compound & case & method & remark & log10 of the net rate per site in s⁻¹, ignoring competing reactions (150 °C) & log10 of the net rate per site in s⁻¹, ignoring competing reactions (250 °C) & log10 of the net rate per site in s⁻¹, ignoring competing reactions (350 °C) \\
\hline
bare W(110) surface & reaction HfCl4 → HfCl3* + Cl* at a full inhibitor layer of butyl(dimethylamino)dimethylsilane (bound by SiMe2(nBu)(NMe2) → SiC8H20N* + ½ H2; 2.0 per nm²), 1.48 nm² cell, gas at 10 Pa & transition-state theory on r2SCAN+rVV10 & not checked against measurements; from a constrained structure, not a true saddle; the inhibitors move aside, over an unknown barrier; the product can fall back, so it assumes a further step that takes 1 s; the top may be a constrained point on the way into the layer; with estimated vibrations & 4.2 & 2.3 & -0.3 \\
bare Cu(111) surface & reaction Hf(MeCp)2Me(OMe) → Hf(MeCp)2(OMe)* + Me* (Hf(MeCp)2Me(OMe) = methoxo(methyl)bis(methylcyclopentadienyl)hafnium) at a full inhibitor layer of 3-hexyne (bound by hexyne → C6H9* + ½ H2; 2.7 per nm²), 1.48 nm² cell, gas at 10 Pa & transition-state theory on optB88-vdW//r2SCAN+rVV10 & not checked against measurements; a product has no bond to the surface, and might desorb; an unconfirmed saddle; the inhibitors move aside, over an unknown barrier; with estimated vibrations & -24.4 & -22.3 & -21.1 \\